Computed values

According to r2SCAN meta-GGA, Re-doped Σ3 (112)[1-10] symmetric tilt grain boundary in bcc Mo (areal solute density 1/0.73 nm⁻²) (remark: not checked against measurements) has a surface segregation energy from a substitutional site in bulk Mo, solute at its most stable site on either fracture surface (negative if bound) of -0.07 eV.

According to r2SCAN meta-GGA, Ta at the Mo/TiN coincidence phase boundary, (110) plane of Mo against the N-terminated (111) plane of TiN (area per solute 0.98 nm², supercell with 14:13 surface cells, rotation angle 0.8°, in-plane strains in TiN of 0.2% and -2.7%) (remark: not checked against measurements; an idealized interface, with no sites tried inside the TiN; the fracture surfaces are metastable) has a free-surface segregation energy of a substitutional solute in bulk molybdenum, segregated to the TiN fracture surface (negative if bound) of -1.94 eV.